Simulation summary

- PbBiO2Cl (Cmcm), -1% biaxial strain in the (100) plane: DFT (PBEsol) distance from chlorine to the furthest atom in its first coordination sphere 3.630 Å, strain perpendicular to the (100) plane 0.487 %
- orthorhombic BiCuSeCl2 (Cmcm): r2SCAN+D3(BJ) distance from chlorine to the furthest atom in its first coordination sphere 2.841 Å
- orthorhombic ordered TlCl0.5I0.5 (Amm2), -1.5% axial strain in the [100] direction: DFT (PBEsol) distance from chlorine to the furthest atom in its first coordination sphere 2.920 Å, average transverse strain 0.585 %
- orthorhombic plumbous chloride, -0.8% axial strain in the [100] direction: DFT (PBEsol) distance from chlorine to the furthest atom in its first coordination sphere 3.058 Å, average transverse strain 0.235 %
- monoclinic HfBaGe2Cl (Cc), +1.2% axial strain in the [100] direction: r2SCAN meta-GGA distance from chlorine to the furthest atom in its first coordination sphere 2.642 Å, average transverse strain -0.256 %
- orthorhombic CsO3Cl (Pmn21), biaxially strained by +1.5% in the (100) plane: DFT (PBE) distance from chlorine to the furthest atom in its first coordination sphere 1.512 Å, strain perpendicular to the (100) plane -1.084 %
- monoclinic Cu2Ag3Cl5 (C2/m), biaxially strained by -3% in the (010) plane: DFT (PBEsol) distance from chlorine to the furthest atom in its first coordination sphere 2.719 Å
- monoclinic AlCl3 (aluminium trichloride) (C2/m), +1% axial strain in the [010] direction: PBE+D3(BJ) distance from chlorine to the furthest atom in its first coordination sphere 2.336 Å, average transverse strain -0.184 %
- monoclinic MoTaAs2Cl2 (Cm), +1.2% axial strain in the [001] direction: PBE+D3(BJ) distance from chlorine to the furthest atom in its first coordination sphere 2.500 Å, average transverse strain -0.193 %
- monoclinic ordered CaBr1.5Cl0.5 (Pm), +2.4% axial strain in the [001] direction: r2SCAN meta-GGA distance from chlorine to the furthest atom in its first coordination sphere 2.778 Å, average transverse strain -0.989 %
- monoclinic VInP2Cl2 (Pm), biaxially strained by -1% in the (100) plane: rev-vdW-DF2 distance from chlorine to the furthest atom in its first coordination sphere 2.493 Å, strain perpendicular to the (100) plane 1.360 %
- TiCl4 (P2/c), -1.6% biaxial strain in the (001) plane: PBE+D3(BJ) distance from chlorine to the furthest atom in its first coordination sphere 2.563 Å, strain perpendicular to the (001) plane 1.185 %
- orthorhombic BiCdS2Cl (Pnma), biaxially strained by -2% in the (100) plane: DFT (PBEsol) distance from chlorine to the furthest atom in its first coordination sphere 2.650 Å, strain perpendicular to the (100) plane 2.442 %
- monoclinic ordered KSn0.5Ge0.5Cl3 (Pm), biaxially strained by +1.5% in the (100) plane: r2SCAN meta-GGA distance from chlorine to the furthest atom in its first coordination sphere 2.563 Å
- Hf2Br3Cl3 (Cm), -2% biaxial strain in the (001) plane: PBE+D3(BJ) distance from chlorine to the furthest atom in its first coordination sphere 2.541 Å, strain perpendicular to the (001) plane 1.037 %
- monoclinic K2S2O4ClF (Pm), -2% axial strain in the [100] direction: DFT (PBEsol) distance from chlorine to the furthest atom in its first coordination sphere 2.551 Å, average transverse strain 0.503 %